Computed values

clean Ru(0001) compared with amorphous Al2O3 with an OH density of 7.2 nm⁻², initial uptake of trimethylaluminium after the inhibitor acetic acid (100 Pa; a layer with a one-molecule gap in each cell wherever it stays), P_prec = 10 Pa; transition-state theory on optB88-vdW//r2SCAN+rVV10 (no better than guessing on published processes) (remark: r2SCAN+rVV10 missed its lab check on sticking probabilities; first steps on ideal surfaces, not a film's selectivity; one patch of a glass that a learned potential made; the limits are for a further step that takes 1 s or no time; the slab has a lower form; this approach missed its lab check on selectivity; uptake on Al2O3 is rough; uptake on Ru(0001) is rough); lower limit of log10 of the uptake-rate ratio Ru(0001)/Al2O3 at 250 °C -2.2; lower limit of log10 of the uptake-rate ratio Ru(0001)/Al2O3 at 350 °C -1.7; maximum log10 ratio of uptake rates, Ru(0001) over Al2O3, at 250 °C (upper bound) -0.8; maximum log10 ratio of uptake rates, Ru(0001) over Al2O3, at 350 °C (upper bound) -0.5